First-principles data

BaSb2P (C2/m, monoclinic)
functional: r²SCAN+rVV10
elastic constant (C11): 56.8 GPa
elastic constant (C12): 24.9 GPa
elastic constant (C13): 23.2 GPa
elastic constant (C22): 65.4 GPa
elastic constant (C23): 24.3 GPa
elastic constant (C33): 64.4 GPa